First-principles data

formula & space group & method & magnetization M [μ_B/atom] \\
\hline
cubic Sc₂MoN₄ (scandium molybdenum nitride) & Fd3̄m & r2SCAN meta-GGA & 0.00 \\